At the r2SCAN level, a C dangling bond (backed by three Si) with added SH near the interface of SiO2 on the polar faces of 4H-SiC (distance from interface 2 0.9 Å, within 4H-SiC, (000-1) C-face in contact with SiO2) (remark: one site in one model; the site was built around H, so may be tight; a lower structure may be missing; not checked against measurements) shows a binding energy (positive if bound) relative to a free SH radical (charge 0 before and after) of 1.72 eV, a binding energy (positive if bound) relative to a free SH radical (Fermi level at the VBM of 4H-SiC) of 1.84 eV, a binding energy (positive if bound) relative to a free SH radical (Fermi level at mid-gap of 4H-SiC) of 1.72 eV and a binding energy (positive if bound) relative to a free SH radical (Fermi level at the CBM of 4H-SiC) of 0.57 eV.

At the HSE06 level, a Si dangling bond (backed by two Si and one O) with added SH near the interface of HfO2 on Si(001) (0.5 Å beneath the top (001) surface of Si in contact with HfO2, interface 1) (remark: one site in one model; the site was built around H, so may be tight; a lower structure may be missing; the passivant also bonds to other atoms; not checked against measurements) shows a binding energy (positive if bound) relative to a free SH radical (charge 0 before and after) of 2.91 eV, a binding energy (positive if bound) relative to a free SH radical (Fermi level at the VBM of Si) of 2.62 eV, a binding energy (positive if bound) relative to a free SH radical (Fermi level at mid-gap of Si) of 2.91 eV and a binding energy (positive if bound) relative to a free SH radical (Fermi level at the CBM of Si) of 2.81 eV.